DFT results

1. Sr2InSn (Fm-3m): r2SCAN d_NN(Sr–In) 3.51 Å, d_NN(Sr–Sn) 3.51 Å
2. Cs3Rb3Bi2 (P3m1): r²SCAN+rVV10 E_f -0.5 eV/atom